DFT results

Calculations on the (010) surface of MgRu2P (Cmcm) (sites: 1) with RPA, on RPBE's structures yield a H2O adsorption energy (RPA) of -0.72 eV, a NH3 adsorption energy (RPA) of -0.75 eV and an E_ads(H2O) − E_ads(NH3) (RPA) of 0.03 eV.

Calculations on the (0 1 0) surface of Cu3 Y2 (Cmcm, orthorhombic) (sites: 1) with RPA, on RPBE's structures yield a H2O adsorption energy (RPA) of -0.83 eV, a NH3 adsorption energy (RPA) of -0.82 eV and an E_ads(H2O) − E_ads(NH3) (RPA) of -0.02 eV.

With the study of adsorption in the RPA (on RPBE's orbitals and r2SCAN+rVV10's structures), we obtain for the (0 1 0) surface of In1 Li1 Mg1 O3 (Imm2, orthorhombic) (sites: 1) a H2O adsorption energy (RPA) of -0.61 eV.

Calculations on the (1 1 0) surface of B2 WMo (sites: 1) with RPA, on RPBE's structures yield a H2O adsorption energy (RPA) of -0.59 eV, a NH3 adsorption energy (RPA) of -0.99 eV and an E_ads(H2O) − E_ads(NH3) (RPA) of 0.39 eV.